Computed values

ideal beta-cristobalite GeO2 in Fd-3m / HSEsol / theoretical direct gap Eg,dir: 4.894 eV [experiment: GeO2 (rutile, P42/mnm): band gap 4.68 eV]
Al5P3As2 in R3m, +1% uniaxial strain along [0001] / HSEsol / theoretical direct gap Eg,dir: 2.893 eV